Computed values

We ran ωB97M-V//ωB97X-D3(BJ) on the gas-phase ion-pair formation e⁻ + Mg(NH2)(NEt2) → Mg(NEt2)⁺ (rearranged) + NH2⁻ + e⁻ (remark: not checked against measurements) and found that its thermochemical threshold energy at 0 K is 9.51 eV. We ran transition-state theory on rev-vdW-DF2//r2SCAN+rVV10 (no better than guessing on published processes) on the initial uptake of tricarbonyl(trimethylenemethane)ruthenium after the inhibitor (dimethylamino)trimethylsilane (100 Pa; a layer with a one-molecule gap in each cell wherever it stays) on unterminated Ru(0001) versus AlN(0001) bearing three NH2 and one NH3 per four top-layer Al atoms (one on each atom) (partial pressure of the precursor: 10 Pa) (remark: this method missed its lab check on sticking probabilities; first steps on ideal surfaces, not a film's selectivity; this approach missed its lab check on selectivity; uptake on AlN may be too low; uptake on Ru(0001) may be too high) and found that its log10 of the uptake rate on Ru(0001) over that on AlN (150 °C) is 20.4, its log10 of the uptake rate on Ru(0001) over that on AlN (250 °C) is 17.3 and its log10 of the uptake rate on Ru(0001) over that on AlN (350 °C) is 15.1. We ran RPA+rSE@PBEsol//r2SCAN+rVV10 on HCl adsorbed on bare anatase TiO2(101) (coverage 0.86 per nm², intact) (remark: not checked against measurements) and found that its adsorption energy (negative if bound) is -0.65 eV. When Ir(acac)(CO)* dissociation on Ir(211) (forming Ir(CO)* + acac*) (acac: acetylacetonate) is calculated with r2SCAN+rVV10//rev-vdW-DF2 (remark: the same calculation in rev-vdW-DF2 missed its lab check; the barrier may be too low, as DFT didn't follow the whole path), the activation barrier from the adsorbed reactant is 0.46 eV. When Ni in place of one Si atom 2.1 Å below the Sc-terminated ScSi(010) surface (axes c < a < b) is calculated with RPBE on rescaled rev-vdW-DF2 geometries (remark: the same calculation in rev-vdW-DF2 missed its lab check on pure metals; reference state: run without spin, though it may be magnetic), the segregation energy (from the like site 5.4 Å deep, negative if this site is favored) is -0.21 eV. We ran RPBE//rev-vdW-DF2 on the reaction MoO2Cl2* → MoO2Cl* + Cl* on Mo(110) precovered with 6.2 O per nm² (1.12 nm² cell) (remark: the layer rearranges into a higher form than its reference, and a lower one may exist; an adsorbed state may be short-lived; it may split as it lands; no saddle, and the path may rise further; the top lies below the separated reactants or products) and found that its energy of the proposed path's top above the adsorbed reactant is -0.12 eV. When an O atom (bonded to 2 Si at 1.64 to 1.70 Å with an angle of 102°; 3.6 Å from the defect's centre; 3.2 Å into the amorphous SiO2 from the electrode's outer plane) at Cl on O's site (2.0 Å into the amorphous SiO2 from the electrode's outer plane) in a stack of amorphous SiO2 capacitor with Mo(110) electrodes and 1.8 excess O atoms per nm² is calculated with PBEsol ΔSCF on r2SCAN geometries (remark: atoms' shifts narrowly missed their lab check; one small model of the interface; the stack has a lower, rebuilt form; includes a wider rearrangement of the stack; atoms move off their sites; a final state screened by an electron from the metal, up to 1 eV under the poorly screened one), the core-level O 1s binding-energy shift (relative to the same atom without the defect) is -1.12 eV, the initial-state part of the O 1s shift (relative to the same atom without the defect) is -0.49 eV and the final-state (screening) part of the O 1s shift (relative to the same atom without the defect) is -0.63 eV. When the gas-phase reaction SiMe3 → SiMe2 + Me is calculated with a collision-limit estimate on CCSD(T)//PBE0-D3(BJ) (remark: not checked against measurements), the log10 of an upper bound on the high-pressure rate constant in s⁻¹ (200 °C) is -10.3, the log10 of an upper bound on the high-pressure rate constant in s⁻¹ (300 °C) is -5.3 and the log10 of an upper bound on the high-pressure rate constant in s⁻¹ (400 °C) is -1.9. When the vapor-phase conversion of ZnCl2 and BH3 into ZnHCl and BH2Cl by exchange of ligands is calculated with CCSD(T)//ωB97X-D3(BJ) (remark: not checked against measurements), the reaction enthalpy at 298 K is 18.7 kJ/mol. When cubic Ir2P [Fm-3m] (r2SCAN-optimized geometry) is calculated with r2SCAN + Boltzmann transport with a constant mean free path (remark: this method missed its lab check; the lattice has imaginary phonons at 295 K in one or more functionals), the apparent carrier density from the size of the mean Hall coefficient at 295 K is 2.77 ×10²² cm⁻³ and the Hall mobility at 295 K per nm of mean free path is 2.45 cm²/(V s). When the reaction SiH4 → SiH3* + H* (opening one of the surface's Si-Ge bonds) on Cl-terminated Si0.5Ge0.5(100)-(2×1) (one Cl per dimer atom) (1.22 nm² periodic slab model) is calculated with r2SCAN+rVV10 (remark: one random arrangement of the alloy), the Si-Ge distance at the transition state (a bond that the reaction forms) is 2.87 Å, the H-Si distance at the transition state (a bond that the reaction forms) is 1.58 Å, the Si-H distance at the transition state (a bond that the reaction breaks) is 1.63 Å, the Ge-Si distance at the transition state (a bond that the reaction breaks) is 3.26 Å and the lower bound on the transition state's imaginary frequency is 206 cm-1. When gaseous CFI⁺ (doublet, cation of: fluoroiodomethylene) is calculated with ωB97X-D3(BJ), the zero-point energy is 0.154 eV. We ran r2SCAN+rVV10 on the reaction Ga(CH3)* + F* + CH4(g) → Ga(CH3)2* + HF(g) at a top Ga atom (originally bonded to 3 N and 3 F) on GaN(0001), with three F for every four top Ga atoms (1.40 nm² cell) (remark: not checked against measurements; a state may be metastable; the polar slab has an unscreened field) and found that its reaction energy of the ligand's uptake is 3.51 eV. When the gas-phase ligand exchange TaF5 + Al(C2H5)3 → Ta(C2H5)F4 + Al(C2H5)2F is calculated with ωB97X-D3(BJ), the Ta-C distance (new bond in the first product) is 2.12 Å, the Ta-C Mayer bond order (new bond in the first product) is 1.08, the Hirshfeld charge on the Ta in the first product is 0.92 e, the Al-F distance (new bond in the second product) is 1.67 Å, the Al-F Mayer bond order (new bond in the second product) is 1.06 and the Hirshfeld charge on the Al in the second product is 0.63 e. When V_O near the a-HfO2/a-SiO2 interface (2.0 Å into the amorphous HfO2 from interface 1, total charge 0, reaction: among the atoms of the O vacancy + H2, a step that breaks Hf-H, Hf-O, Hf-H, Hf-O, Hf-O and Hf-H and forms Hf-O, Hf-H, Hf-O, Hf-O, Hf-O, Hf-O, Hf-H, Hf-H and O-Si) is calculated with r2SCAN+rVV10 (remark: one path at one site in one model; a more direct path may be much lower; may include a change elsewhere in the stack; the start was held apart, and is no minimum; a doubtful saddle; no saddle lies above both ends; the start differs between HSE06 and r2SCAN; not checked against measurements), the forward barrier is 0.00 eV. When an extra Mo atom in amorphous SiOₓ with x = 1.5 (charge +1, mean over cells) is calculated with r²SCAN (remark: the glass is a bond-switching model; an electronic state is unsure; a saddle is unconfirmed), the net spin moment (at the transition state of migration) is 4 μB, the distance from Mo to its nearest atom (at the transition state of migration) is 2.32 Å and the strain energy of the glass (at the transition state of migration) is 0.76 eV. When a Ga atom (bonded to 5 O; 2.79 Å from the defect) at an O vacancy holding one H (charge -1; as H on metal; the missing O was bonded to 1 Ga and 3 Zn; nearest metals Zn at 1.7 Å, Zn at 1.8 Å, Zn at 2.3 Å, Ga at 2.8 Å and In at 3.5 Å) in In-Ga-Zn oxide (amorphous, 1:2:1 metal atomic ratio) is calculated with LAK on r2SCAN geometries (remark: such values missed their lab check; a learned potential made the glass; metals trap two of the electrons, and in HSE06 such forms are almost never as stable as charge +1), the quadrupole coupling C_Q of ⁷¹Ga is -24.8 MHz. When the reaction O-H* + MoO2Cl2 → O-MoO2Cl* + HCl at a full inhibitor layer of trimethoxy(propyl)silane (bound by Si(nPr)(OMe)3 + H* → SiC5H13O2* + CH4O; 1.6 per nm²) on amorphous Ta2O5 surface with an OH density of 4.7 nm⁻² (1.27 nm² periodic slab model) is calculated with rev-vdW-DF2//r2SCAN+rVV10 (remark: not checked against measurements; one patch of a glass that a learned potential made; the slab has a lower form), the transition-state energy (relative to the separated reactants) is -0.15 eV, the activation barrier (from the adsorbed state) is 0.65 eV, the shift of the transition-state energy by the inhibitor (inhibited less uninhibited surface, each at its best site) is 0.99 eV, the reaction energy (from the separated reactants to the adsorbed products) is -0.60 eV and the reaction energy (from the separated reactants to the separated products) is -0.20 eV. When orthorhombic Pd3Te2 [Cmcm] (relaxed using the r2SCAN functional, a the shortest axis and b the longest) is calculated with LAK, the product ρλ of resistivity and mean free path (constant mean free path, along a) is 11.7 ×10⁻¹⁶ Ω m², the product ρλ of resistivity and mean free path (constant mean free path, along b) is 21.3 ×10⁻¹⁶ Ω m², the product ρλ of resistivity and mean free path (constant mean free path, along c) is 10.3 ×10⁻¹⁶ Ω m² and the product ρλ of resistivity and mean free path (constant mean free path, from the conductivity's mean over directions) is 13.1 ×10⁻¹⁶ Ω m². When an isolated K⁰–W⁰ atom pair (lowest-energy state found, with respect to the isolated atoms) is calculated with scalar-relativistic MP2 (remark: not checked against measurements), the interaction energy (0.45 Å apart) is 2606.3 eV, the interaction energy (0.5 Å apart) is 1867.7 eV, the interaction energy (0.6 Å apart) is 1029.8 eV, the interaction energy (0.7 Å apart) is 605.8 eV, the interaction energy (0.8 Å apart) is 364.9 eV and the interaction energy (0.9 Å apart) is 224.3 eV. When P trapped at a vacancy of Ru in RuAl [Pm-3m] (P next to 7 Ru and 4 Al, one Al atom moved from its own site to a site of Ru, including the vacancy's formation, P taken from PH3 with release of H2, removed Ru referred to the pure element) is calculated with r2SCAN+rVV10 on rescaled r2SCAN geometries (remark: not checked against measurements), the solution energy (without zero-point energy) is -0.41 eV and the solution energy (with zero-point energy from r2SCAN) is -0.59 eV. When layered hexagonal (held flat) GaN with Gd on 16.7% of the cation sites (stress-free, one quasi-random Ga40Gd8N48 cell) is calculated with r2SCAN+rVV10, the volume per cation site is 24.36 Å³ and the c/a ratio is 1.403. When an O atom (bonded to 3 In; 2.89 Å from the defect) at interstitial H (charge -1; as a hydroxyl; nearest metals Zn at 2.4 Å, Ga at 2.9 Å, In at 2.9 Å, In at 2.9 Å and In at 3.0 Å) in In-Ga-Zn oxide (amorphous, 2:1:1 metal atomic ratio) is calculated with r²SCAN (remark: not checked against measurements; a learned potential made the glass; it may ionize in a larger cell; metals trap two of the electrons, and in HSE06 such forms are almost never as stable as charge +1; without the cell's charged background, about 0.2 eV higher per unit of positive charge; with the core hole its sign may differ), the initial-state O 1s binding-energy shift (relative to its element's mean in the defect-free film) is -0.53 eV and the initial-state O 1s binding-energy shift (relative to the same atom without the defect) is -0.18 eV. We ran GGA-PBEsol on orthorhombic ZrSi2 [Cmcm] (r2SCAN-optimized geometry with lattice parameters c < a < b) and found that its ballistic conductance per area (across the (001) plane) is 0.379 ×10¹⁵ S/m², its ballistic conductance per area (across the (100) plane) is 0.340 ×10¹⁵ S/m², its ballistic conductance per area (across the (010) plane) is 0.221 ×10¹⁵ S/m², its ballistic conductance per area (across the (110) plane) is 0.336 ×10¹⁵ S/m², its ballistic conductance per area (across the (101) plane) is 0.351 ×10¹⁵ S/m² and its ballistic conductance per area (across the (011) plane) is 0.374 ×10¹⁵ S/m². When the adsorbed product of the step Mo(CO)6 → Mo(CO)5* + CO* on clean (110) surface of tungsten (adsorption density 0.88 nm⁻²) is calculated with r2SCAN on r2SCAN+rVV10 geometries (remark: the product may have lower forms), the work function with the adsorbate is 5.25 eV. We ran r2SCAN+rVV10 on zb-GaN:Sc with Sc on 41.7% of cation sites (zero external stress, random alloy modelled by one Ga28Sc20N48 SQS) and found that its volume per cation site is 25.07 Å³. We ran r2SCAN-D4/SMD//B3LYP-D4 on the aqueous cleavage of the Si-O bond of Si(CH2CH2CF3)(OH)2-OSiH3 (a cluster model of a low-k film or a silane's monolayer) by F⁻ (explicit solvation by 3 further H2O, 1 mol dm⁻³ etchant, by an associative mechanism) (remark: this method missed its lab check) and found that its Gibbs energy of the reactant complex relative to the separated reactants (25 °C) is 10.6 kJ/mol, its Gibbs energy of the first transition state relative to the separated reactants (Si-F forms, 25 °C) is 41.7 kJ/mol, its Gibbs energy of the intermediate relative to the separated reactants (adduct, 25 °C) is 38.1 kJ/mol, its Gibbs energy of the second transition state relative to the separated reactants (Si-O breaks, 25 °C) is 57.5 kJ/mol and its Gibbs energy of the product complex relative to the separated reactants (25 °C) is 23.5 kJ/mol. When monoclinic (P21/c) HfO2 where V occupies 3.12% of the cation sites and N occupies 1.56% of the anion sites (zero external stress, random alloy modelled by one Hf31VO63N SQS) is calculated with r2SCAN+rVV10 (remark: not checked against measurements), the energy relative to the polar Pca21 phase is -45.1 meV per formula unit. When the gas-phase dissociative ionization e⁻ + TiCl3(OPh) → TiCl3⁺ + OPh + 2 e⁻ is calculated with PBE0-D3(BJ)//ωB97X-D3(BJ) (remark: not checked against measurements), the thermochemical threshold energy at 0 K is 12.14 eV. We ran r2SCAN ΔSCF on r2SCAN+rVV10 geometries on a surface O atom (bonded to H and 2 Al; donating an H bond to Cl; 2.4 Å below the adsorbate-free surface's top heavy atom) beside intact adsorbed Si(nPr)Cl3 on OH-terminated amorphous Al2O3 (7.2 OH nm⁻²) (adsorption density 0.90 nm⁻²) (remark: its lab check passed, but had no case like this; one small patch, and a learned potential made the glass; the surface is metastable, as it has a lower form; at best metastable, as a reacted form is lower; a bond of the surface opens) and found that its core-level O 1s binding energy (from the vacuum level of the adsorbate-free surface, calibrated to one measured line) is 538.25 eV, its core-level O 1s binding-energy shift (relative to the substrate's own line) is 2.21 eV, its initial-state part of the O 1s shift (relative to the substrate's own line) is 1.64 eV and its final-state (screening) part of the O 1s shift (relative to the substrate's own line) is 0.57 eV. We ran r2SCAN-D4//ωB97X-D3(BJ) on the gas-phase DEA reaction CFCl3 + e⁻ → CFCl2⁻ + Cl (remark: not checked against measurements) and found that its thermochemical threshold energy at 0 K is 1.10 eV. We ran HSE06 on r2SCAN geometries on an O atom (bonded to 2 In and 1 Zn; 3.85 Å from the defect) at an O vacancy (charge +2; the missing O was bonded to 2 In and 2 Zn; nearest metals In at 2.0 Å, Zn at 2.3 Å, Zn at 2.3 Å, In at 3.0 Å and Zn at 3.4 Å) in amorphous In-Ga-Zn oxide (In:Ga:Zn = 3:1:1) (remark: such values missed their lab check; a learned potential made the glass; includes a lasting rearrangement of the glass) and found that its quadrupole coupling C_Q of ¹⁷O is 2.69 MHz.